LiZnCdGaSe4 (I-4); mTASK; hole effective mass (harmonic mean over directions) 0.471 m_0